First-principles data

orthorhombic SrPd$_{5}$Ga$_{2}$ (Immm), +2.4% (100) biaxial strain by SOGGA11 => density of states within about 0.2 eV of the Fermi level 0.312 states/eV per atom
orthorhombic Na$_{2}$SiSe$_{3}$ (Cmc2$_{1}$), +1% (001) biaxial strain by HSE06 => lattice constant a 13.72 Å, lattice constant b 8.175 Å, lattice constant c 6.046 Å, density 3.046 g/cm³, mean distance to the nearest neighbour 2.487 Å, shortest distance from Na to its first shell of neighbours 2.957 Å